Simulation summary

[r2SCAN+rVV10 with HSE06 band edges] indium monotelluride (space group R-3m), nitrogen replacing tellurium: number of unpaired electrons in the 0 charge state = 1, number of unpaired electrons in the -1 charge state = 0.00